First-principles data

amorphous HfO2 with 6.7 OH per nm², reaction OH* + benzotriazole → C6H4N3* + H2O, 1.19 nm² cell / r2SCAN+rVV10 (remark: one patch of a glass that a learned potential made; other bonds change too) / newly formed Hf-N bond length in the product 2.33 Å
reaction Ru(CH3C(O)CHC(CH2)O)(acac)(CO)2* → Ru(acac)(CO)2* + CH3C(O)CHC(CH2)O* on Ru(10-11), acac: acetylacetonate / rev-vdW-DF2 (remark: this method puts whole depositions too far uphill) / reaction energy E$_{rxn}$, non-interacting separate adsorbates -0.96 eV
SiOₓ (amorphous, x = 1.5, cell formula Si$_{44}$O$_{66}$), one H2O molecule, guest at the saddle point in one glass model's migration bottleneck, inside a ring with 10 Si and 9 O members, centred 2.52 Å from the nearest atom before gas insertion, tightest contact H to O 1.76 Å / r2SCAN+rVV10 (remark: the glass is a bond-switching model) / net charge of the molecule from Bader analysis -0.03 e / greatest distance between bonded atoms of the molecule 0.969 Å / largest atomic displacement u$_{max}$ (glass atoms only) 0.24 Å / strain energy stored in the glass 0.13 eV
second intermediate in the aqueous cleavage of the Si-O bond of Si(OSiH3)(OH)2-OSiH3 (a cluster model of SiO2) by acid hydrolysis with H3O⁺, 3 further explicit waters, etchant at 1 mol/L, associative path; at this point: adduct / B3LYP-D4/C-PCM / Si–O(leaving group) distance 1.934 Å
isolated Cd atom on unsupported graphene with a carbon divacancy / HSE06+rVV10 on r2SCAN+rVV10 geometries (remark: the same calculation in r2SCAN+rVV10 missed its lab check) / maximum binding energy over all sites, relative to the free atom (positive = bound) 1.29 eV / transition-state energy for penetration relative to the free atom 0.93 eV / energy at the global minimum site vs. adatom on the pristine sheet -1.11 eV / transition-state energy for passing through the sheet, relative to an adatom on the pristine sheet 1.11 eV
clean (110) facet of W, tetraisopropoxohafnium adsorbed on a full inhibitor layer of acetylacetone (enol) (bound by Hacac → C5H7O2* + ½ H2; 2.7 per nm²), less one molecule per cell,, 10 Pa gas pressure, 1.48 nm² cell / transition-state theory on optB88-vdW//r2SCAN+rVV10 (remark: not checked against measurements; with estimated vibrations) / log₁₀ of the equilibrium fractional surface coverage of the undissociated molecule at 250 °C, reactions excluded -4.4
LiNi$_2$Si [Fm-3m] / r2SCAN + Boltzmann transport (remark: this method missed its lab check) / carrier mean free path of the electrons at 295 K, as the ρλ product over the electron-phonon resistivity 10.1 nm / electronic mean free path at 295 K, weighted by contribution to the current 14.1 nm
bare Si(001)-2×1 surface, reaction NH3(g) → NH2* + H* (dissociative adsorption; NH2 goes to the Si atom and H to the Ge atom) at neighbouring atoms of two dimers in one row (bare Si and bare Ge), 2.36 nm² surface cell / r2SCAN+rVV10 / ZPE correction to the transition state energy, referenced to the separated reactants -0.05 eV
amorphous SiO2 with 4.1 OH per nm², isopropanol adsorbed, 1.45 nm² cell, gas at 10 Pa / transition-state theory on optB88-vdW//r2SCAN+rVV10 (remark: not checked against measurements; one patch of a glass that a learned potential made; the slab has a lower form) / log₁₀ of the equilibrium fractional surface coverage of the undissociated molecule at 250 °C, reactions excluded -2.0
Pt/β-Mo$_2$N(001) (single adatom, clean surface) / transition-state theory on r2SCAN+rVV10 with rev-vdW-DF2's prefactor (remark: this method missed its lab check on barriers; the slab's magnetism may be an artefact) / adatom hop rate per path along the easy diffusion direction at 25 °C 1.9e-16 s⁻¹ / adatom hop rate per path along the easy diffusion direction at 100 °C 8.9e-11 s⁻¹ / adatom hop rate per path along the easy diffusion direction at 250 °C 0.00026 s⁻¹ / adatom hop rate per path along the easy diffusion direction at 400 °C 1.0 s⁻¹
In$_2$O$_3$ (amorphous), O atom (bonded to 4 In at 2.15 to 2.28 Å), defect-free, melt-quenched sample 4 / r2SCAN with semicore states (remark: such values missed their lab check; a learned potential made the glass) / ¹⁷O quadrupolar coupling constant C_Q 1.98 MHz
SiO$_2$ on Si(001), Si dangling bond (backed by three Si, a model of the Pb1 centre) with added Cl near the interface, in the silicon, 0.7 Å away from interface 2 / HISS (remark: one site in one model; shallow levels aren't counted; a lower structure may be missing) / Fermi-level-independent charge state within the band gap of Si 0.00 e